DFT results

Compound  Space group  System  Theory  Result
orthorhombic Al2(B3O7)(OH)  Pnma  (001) surface, O-terminated, with 2 Al beneath  r²SCAN  filled surface states above valence top 1.27 eV; empty surface states below conduction bottom 0.18 eV; tensile surface stress averaged over directions 0.8 N/m
rocksalt nickelous oxide  -  (210) surface, NiO-terminated, with NiO beneath  r2SCAN+U  filled surface states above valence top 0.19 eV; empty surface states below conduction bottom 0.76 eV; tensile surface stress averaged over directions 2.0 N/m
6-manganese tetraphosphide  -  (001) surface, P-terminated, with P and Mn beneath  r²SCAN  filled surface states above valence top 0.20 eV; empty surface states below conduction bottom 0.32 eV; tensile surface stress averaged over directions 1.0 N/m
monoclinic CaMoSiO5  C2/c  (110) surface, O-terminated, with CaSiO beneath  r2SCAN+U  filled surface states above valence top 0.28 eV; tensile surface stress averaged over directions 1.6 N/m
orthorhombic BaAl4O7  Pnma  (100) surface, terminated by 2 O, with BaAl2O beneath  r²SCAN  filled surface states above valence top 2.03 eV; tensile surface stress averaged over directions -1.7 N/m
kieserite-type ZnSeO4·H2O  -  (010) surface, terminated by 2 O, with 2 H beneath  r²SCAN  filled surface states above valence top 0.56 eV; tensile surface stress averaged over directions 1.5 N/m
Sr3MnSi2O8  P-3m1  (01-11) surface, ending in half a plane of Sr over O  r2SCAN+U  filled surface states above valence top 0.14 eV; tensile surface stress averaged over directions 0.2 N/m
triclinic C16H20Cl2FeMnN6O2  P-1  (01-2) surface, HN-terminated, with a half-occupied layer of H, CH and C3H beneath  r2SCAN+rVV10  filled surface states above valence top 0.14 eV; tensile surface stress averaged over directions 0.1 N/m
perovskite barium zirconium trisulfide  Pnma  (001) surface, terminated by 2 S, with S beneath  r2SCAN+rVV10  filled surface states above valence top 0.32 eV; tensile surface stress averaged over directions 0.6 N/m
trigonal CoSnTeO6  P-31c  (2-1-14) surface, terminated by a half-occupied layer of O, with a half-occupied layer of O and O beneath  r2SCAN+U  filled surface states above valence top 0.64 eV; tensile surface stress averaged over directions 1.0 N/m
tetragonal SrZnSbF  P4/nmm  (100) surface, SrZnSbF-terminated, with SrZnSbF beneath  r²SCAN  filled surface states above valence top 0.15 eV; tensile surface stress averaged over directions 0.0 N/m
monoclinic CeY3S6  P21/m  (001) surface, S-terminated, with YS beneath  r²SCAN  filled surface states above valence top 0.13 eV; tensile surface stress averaged over directions 0.6 N/m